compound; space group; functional; formation energy per atom [eV per atom]
GaAg₃La; Cmcm, #63; DFT-r2SCAN; -0.28
Os₂SrBa₃O₉; P3̄m1, #164; DFT-r2SCAN; -2.34
Co₁₃La₃B₂; P6/mmm, #191; DFT-r2SCAN; -0.04
C₆H₄I₂N₂O₂; P2₁/c, #14; r2SCAN+rVV10; 0.03
titanium monotelluride (TiTe); P6₃/mmc, #194; DFT-r2SCAN; -0.76
C₁₂H₁₂N₂O₅; P1̄, #2; r2SCAN+rVV10; -0.26
Al₃RhSc₂; R3̄m, #166; DFT-r2SCAN; -0.79
NbTa₃S₆; P6₃22, #182; DFT-r2SCAN; -1.28